First-principles data

HISS gives the In2 Ti3(10-11) surface [R-3m] (3.9 Å film) (remark: doubtful) an electron work function of 4.17 eV.

PET-OMAD-S (machine-learned potential) predicts that N1 Zr2 [P-3m1] has a modulus of rigidity (Hill average) of 73.67 GPa, a Young's modulus E in the Hill approximation of 188.4 GPa, a C11 of 271.1 GPa, a C12 of 70.10 GPa, a C13 of 79.49 GPa and a C33 of 279.0 GPa.

SevenNet-l3i5 (machine-learned potential) predicts that ordered Zn0.5Cd1.5GaNO2 [P1] has a polycrystalline transverse sound velocity of 2.517 km s⁻¹ and a θD^el of 347.9 K.

HSE12s gives a Fe_Ru center in hexagonal close-packed Ru (1 in 36) (remark: doubtful: the cells may be in different spin or electronic states, so their differences needn't come from the stated change) a density of states within about 0.4 eV of the Fermi energy of 0.580 states/eV per atom, a degree of spin polarisation around EF of -1.90 % and a net spin magnetic moment per cell of 0.464 μB.

vdW-DF2 gives Br6 Ge1 Pb2 [P-31m] a reciprocal of the direction-averaged inverse hole effective mass of 0.933 m0, a modulus of rigidity (Hill average) of 6.88 GPa, a Young's modulus E in the Hill approximation of 17.95 GPa, a C11 of 32.53 GPa, a C12 of 11.19 GPa and a C13 of 10.01 GPa.

r²SCAN+rVV10 gives the Cl1 Cs1 O3(11-20) surface [R3m] (6.3 Å film) (remark: doubtful: it includes the strain energy of another functional's geometry) a γ_surf of 0.26 J/m².

BEEF-vdW predicts that the Ta10 W1(001) surface [C2/m] (12.3 Å film) has a density of states within about 0.2 eV of the Fermi energy of 1.272 states/eV per atom.

HSEsol gives the ordered Hg0.5Zn0.5Se0.25Te0.75(11-20) surface [P3m1] (4.4 Å film) a calculated band gap of 2.67 eV.